Calculated properties

Ag₂CuPO₄ [Cc] by r2SCAN+rVV10 => total magnetic moment per atom 0.00 μB/atom
CuZn₂O₃ [Pm] by r²SCAN => total magnetic moment per atom 0.00 μB/atom
NiAl₃Ge [R3m] by r²SCAN => total magnetic moment per atom 0.00 μB/atom
ScCoBi₇ [P3m1] by r2SCAN+rVV10 => total magnetic moment per atom 0.00 μB/atom
TiWO₅ [P4₂/mnm] by r2SCAN+rVV10 => total magnetic moment per atom 0.00 μB/atom
CuIn₂GaO₅ [C2/m] by r²SCAN => total magnetic moment per atom 0.00 μB/atom
Sr₂AlAsO₆ [Fm3̄m] by r²SCAN => total magnetic moment per atom 0.00 μB/atom
VSe₅ [Cmcm] by r2SCAN+rVV10 => total magnetic moment per atom 0.00 μB/atom
LiFeP2O7 [P1] by r2SCAN+U (remark: the magnetic order is undecided) => total magnetic moment per atom 0.36 μB/atom
Y₂TiN₂ [P3̄m1] by r²SCAN => total magnetic moment per atom 0.00 μB/atom
Li3Te2 [P-1] by r²SCAN => total magnetic moment per atom 0.00 μB/atom
GaCrMoTe₄ [P3m1] by r2SCAN+rVV10 (remark: the magnetic order is undecided) => total magnetic moment per atom 0.14 μB/atom
CBi₂ [P4/mmm] by r2SCAN+rVV10 => total magnetic moment per atom 0.00 μB/atom
RuNb2O6 [P212121] by r²SCAN => total magnetic moment per atom 0.00 μB/atom
LiInGeAs [R3̄m] by r2SCAN+rVV10 => total magnetic moment per atom 0.00 μB/atom
TiSe5 [Cmcm] by rev-vdW-DF2 => total magnetic moment per atom 0.00 μB/atom
SrYSnSb₃ [P3m1] by r²SCAN => total magnetic moment per atom 0.00 μB/atom
KCaCl₃F₁₈ [P3] by r²SCAN => total magnetic moment per atom 0.00 μB/atom
Bi₂Mn₂O₇ [Fd3̄m] by r2SCAN+U => total magnetic moment per atom 0.00 μB/atom
LiCdGaTe₃ [C222₁] by HSE06 => total magnetic moment per atom 0.00 μB/atom
YZnGaO4 [P-1] by r²SCAN => total magnetic moment per atom 0.00 μB/atom
Co₃Ga₂Ge [Cmmm] by r²SCAN => total magnetic moment per atom 0.32 μB/atom
Fr2AgAlF6 [R-3m] by HSEsol => total magnetic moment per atom 0.00 μB/atom
Zn₇Fe₂₂O₄₀ [Cm] by r2SCAN+U => total magnetic moment per atom 0.43 μB/atom